First-principles data

DFT-PBEsol predicts that Sr₂IrNiO₆(100) (I4/m, #87) (5.5 Å film) has a work function of 4.70 eV.

r2SCAN+D3(BJ)-ATM+SOC gives LaTi₂Rh₂(100) (I4/mmm, #139) (8.5 Å film) a work function of 3.59 eV.

DFT-PBEsol predicts that Ir₃Pt(112̄0) (R3̄m, #166) (5.5 Å film) has a work function of 5.19 eV.

hybrid DFT (HSE06) predicts that the (100) surface of NbIr8 (I4/mmm) (8.2 Å film) has a work function of 4.62 eV.

vdW-DF3-opt1 predicts that the (11-20) surface of Sc2O (P-3m1) (4.8 Å film) has a work function of 3.16 eV.

r2SCAN+D3(BJ) predicts that the (100) surface of La5Ga2 (C2/c) (8.0 Å film) has a work function of 2.57 eV.

mBEEF gives the (100) surface of TiNb2B2 (P4/mbm) (12.2 Å film) a work function of 3.60 eV.

DFT-PBEsol predicts that Ca₈PtIn₂(001) (C2/m, #12) (20.2 Å film) has a work function of 3.02 eV.

optB86b-vdW predicts that Zr₄AuAg(101) (P4/mmm, #123) (12.5 Å film) has a work function of 3.50 eV.

DFT-PBEsol gives BaCo₂Ge₂(100) (I4/mmm, #139) (5.9 Å film) a work function of 3.35 eV.

hybrid DFT (HSE06) gives NiSn₂(010) (Pnma, #62) (4.0 Å film) a work function of 4.58 eV.

optB88-vdW gives CaLaRh₄In₂(112̄0) (P6̄m2, #187) (4.5 Å film) a work function of 3.63 eV.

DFT-PBEsol gives Si substituting for Ga (next to 1 Ga, 1 S and 2 Te) in a sheet of Ga2TeS (1 in 16) (remark: doubtful) a work function of 3.72 eV.

DFT (r2SCAN) predicts that Sr₂Pd₂Zn₃(010) (C2/m, #12) (10.3 Å film) has a work function of 3.08 eV.

DFT-PBEsol gives Pd₇Ag₆(101̄1) (R3̄m, #166) (8.8 Å film) a work function of 4.67 eV.

DFT (r2SCAN) gives a thin film exposing the (112̄0) face of Mg₂LaZn₂Sn₂ (about 9 Å thick (on the ordered crystal's own axes), with Cd for the outermost Mg) (remark: doubtful: the cells may differ in a second way, such as a distortion that only some of them made, so their differences needn't come from the stated change) a work function of 4.06 eV.

hybrid DFT (HSE06) predicts that Sc₂SeS(112̄0) (R3m, #160) (5.5 Å film) has a work function of 3.20 eV.

rVV10 gives a sheet of Zr2WTiTe8 (C2/m) (1 layer) a work function of 4.82 eV.

DFT-PBEsol gives ZnGaBi(110) (F4̄3m, #216) (13.9 Å film) (remark: doubtful) a work function of 4.25 eV.

DFT (r2SCAN) predicts that Hf₄O(010) (Fdd2, #43) (13.9 Å film) has a work function of 3.42 eV.

vdW-DF3-opt1 predicts that the (11-20) surface of NbMoRuC (P-6m2) (4.5 Å film) has a work function of 4.22 eV.

DFT-PBEsol gives CuPSe(001) (Pnma, #62) (5.4 Å film) a work function of 4.87 eV.

hybrid DFT (HSE06) gives RuOsTe₄(110) (P2/m, #10) (6.4 Å film) (remark: doubtful) a work function of 4.64 eV.

DFT-PBEsol gives PdTl₂(101) (I4/mcm, #140) (10.9 Å film) a work function of 4.04 eV.